{"compound": "Sr3Si2As4", "space_group": "C2/c", "system": "(001) slab, d_slab = 9.3 Å", "method": "mBEEF", "remark": "doubtful: it includes the strain energy of another functional's geometry", "surface energy [J/m2]": 0.4}
{"compound": "SrCuInSe3", "space_group": "P2_1/m", "system": "(010) slab, d_slab = 6.1 Å", "method": "PET-MAD-S 1.6+D3(BJ) (machine-learned potential)", "surface energy [J/m2]": 0.8}